When Ir impurity at the bcc-Mo Σ13(510)[001] STGB (areal solute density 1/0.76 nm⁻²) is calculated with r²SCAN (remark: not checked against measurements), the free-surface segregation energy from a substitutional site in bulk Mo (negative if bound) (solute at its most stable site on either fracture surface) is -1.51 eV.

We ran r²SCAN on Al at the Mo(110)/TaN(0001) coincidence interface with N-terminated WC-type TaN (area per solute 1.05 nm², supercell with 15:14 surface cells, rotation angle 0.4°, in-plane strains in TaN of 1.4% and -0.7%) (remark: not checked against measurements; an idealized interface, with no sites tried inside the TaN; the fracture surfaces are metastable) and found that its free-surface segregation energy from a substitutional site in bulk Mo (negative if bound) (solute on the TaN fracture surface) is -1.48 eV.